{"formula": "TiV2Ga3", "sg": "Cmmm, No. 65", "case": "-1.2% [010] uniaxial strain", "xc": "r2SCAN+SOC", "electronic density of states near the Fermi level (within about 0.2 eV) [states/eV per atom]": 0.481, "ΔE vs. the undeformed cell [meV atom⁻¹]": 0.768, "applied uniaxial stress (σ > 0 for tension) [GPa]": -1.374}
{"formula": "Cs2AgRhF6", "sg": "Fm-3m, No. 225", "xc": "SevenNet-0 (machine-learned potential)", "isotropic shear modulus μ (Hill approximation) [GPa]": 12.31, "VRH Young's modulus [GPa]": 33.86, "elastic tensor component C11 [GPa]": 58.15, "elastic tensor component C12 [GPa]": 38.61, "elastic tensor component C44 [GPa]": 14.37, "Poisson's ratio from the Hill-averaged bulk and shear moduli": 0.375}
{"formula": "Mg6PbO8", "sg": "Fm-3m", "xc": "MACE-MPA-0 (machine-learned potential)", "isotropic shear modulus μ (Hill approximation) [GPa]": 75.68, "VRH Young's modulus [GPa]": 187.5, "elastic tensor component C11 [GPa]": 186.8, "elastic tensor component C12 [GPa]": 86.20, "elastic tensor component C44 [GPa]": 99.49, "Poisson's ratio from the Hill-averaged bulk and shear moduli": 0.239}
{"formula": "CoNiCu", "sg": "P3m1, No. 156", "xc": "LDA", "remark": "doubtful: it includes the strain energy of another functional's geometry", "formation energy per atom [eV per atom]": 0.09}
{"formula": "RbAcS2", "sg": "P63/mmc, No. 194", "xc": "optB86b-vdW", "directionally averaged hole effective mass (harmonic mean) [mₑ]": 2.360}
{"formula": "Sc8Se7S5", "sg": "C2, No. 5", "xc": "r2SCAN", "formation energy per atom [eV per atom]": -2.08}
{"formula": "MnIn", "sg": "Pm-3m, No. 221", "xc": "HISS", "remark": "not the ground state", "electronic density of states near the Fermi level (within about 0.2 eV) [states/eV per atom]": 0.376, "degree of spin polarisation around EF [%]": -3.87, "largest on-site spin moment [Bohr magnetons]": 4.638}
{"formula": "Zn3S2Se", "sg": "Cmc21, No. 36", "xc": "PBEsol", "calculated direct gap Eg,dir [eV]": 1.850}
{"formula": "Hf3Se4Te2", "sg": "C2/m, No. 12", "case": "(100) biaxial strain, ε = -1.5%", "xc": "rVV10", "electronic density of states near the Fermi level (within about 0.2 eV) [states/eV per atom]": 0.148, "ΔE vs. the undeformed cell [meV atom⁻¹]": 2.913, "average in-plane normal stress (+ tensile, − compressive) [GPa]": -1.049}
{"formula": "Cu2VS4", "sg": "P-42m, No. 111", "case": "(001) biaxial strain, ε = +2.4%", "xc": "rVV10", "remark": "without LO-TO splitting", "highest optical phonon frequency at Γ [1/cm]": 435}
{"formula": "ScPS2", "sg": "C2/c, No. 15", "xc": "r2SCAN", "volumetric mass density [g/cm3]": 2.918, "nearest-neighbor distance averaged over all atoms [Å]": 2.272, "lattice constant a [Å]": 13.48, "b [Å]": 3.901, "lattice parameter c [Å]": 6.163, "conventional unit cell angle β [°]": 100.5}
{"formula": "Al3P2As", "sg": "Imm2, No. 44", "case": "(100) biaxial strain, ε = +0.5%", "xc": "HSE06", "calculated direct gap Eg,dir [eV]": 2.250}